Simulation summary

* ScFeCo2Sb2 [Pmn21]: PBEsol+DMFT maximum PM-phase persistent d-shell moment 2.393 μB, maximum instantaneous local moment of a d shell 2.659 μB
* Au$_{4}$Ag [I4/m], Zn atom occupying an Ag lattice site, 25% Zn: r2SCAN meta-GGA cell length a 6.467 Å, lattice constant c 4.147 Å, mean distance between the dopant and its 12 nearest neighbours 2.872 Å, relative variation of the volume per atom -0.763 %
* Ti$_{4}$N$_{3}$ [Cmmm], W atom occupying a Ti lattice site (5-fold site), 1 in 16: r2SCAN meta-GGA substitution energy 3.04 eV
* TaW2 [I4/mmm], neutral Ta-on-W antisite, 27-atom cell, W-rich: PET-OMat-S (machine-learned potential) defect formation enthalpy ΔH$_{f}$ 0.43 eV
* La$_{2}$GaSi$_{5}$ [Amm2]: DFT (PBEsol) E$_{form}$ -0.51 eV/atom
* Ga$_{7}$PAs$_{6}$ [R3m], neutral Ga-on-As antisite defect (site 6 of 6), 42-atom cell, from the pure elements: vdW-DF3-opt1 (remark: doubtful: it includes the strain energy of another functional's geometry) defect formation enthalpy ΔH$_{f}$ 1.81 eV
* CdZn$_{3}$S$_{2}$Se$_{2}$ [Cm], Au atom occupying a Cd lattice site, 1 in 4: r2SCAN meta-GGA substitution energy 2.55 eV
* CoPSe (cobalt phosphoselenide) [P2$_{1}$3], (001) face, 11.0 Å film: r2SCAN+rVV10 valence band maximum below the vacuum level 5.23 eV